1. wurtzite GaN, lanthanum at the gallium position: DD-RSH-CAM (remark: less sure for a partly filled d or f shell) (+/0) charge transition level above the VBM 0.47 eV, (+/0) charge transition level below the CBM 3.17 eV
2. Mo(110) surface carrying 14.3 adsorbed fluorine atoms per nm², with no termination before adsorption, 0.84 nm² slab cell: r2SCAN+rVV10 (remark: this method missed its lab check on level shifts) vacuum level relative to the Fermi level 6.00 eV, change in work function from the unmodified surface 1.33 eV
3. rutile TiO2 with 7 Ti replaced by Ge in a supercell of 8 formula units, one quasi-random cell, stress-free, space group Immm: r2SCAN+rVV10 (remark: not checked against measurements) avg. bond distance for Ge 1.891 Å, shortest Ge bond length 1.873 Å, Ge-site ECoN 6, maximum displacement d_max of Ge from its ideal site 0.02 Å, avg. bond distance for Ti 1.935 Å, shortest Ti bond length 1.934 Å
4. Ru (P63/mmc), O-O pair (interstitial O), 96-site supercell, 3.10 Å apart, sharing no host neighbours, each O beside 4 Ru: RPBE on rescaled r2SCAN geometries (remark: not checked against measurements; the interaction reaches far, so further shells and periodic images may matter) binding energy (positive for attraction) 0.424 eV